DFT-PBE predicts that the (110) surface of In2Si2O7 (space group C2/m) (15.6 Å film) has an EA of 4.86 eV.
DFT-PBE predicts that the (11-20) surface of Hg4ZnSe5 (space group R3m) (4.4 Å film) has an EA of 4.22 eV.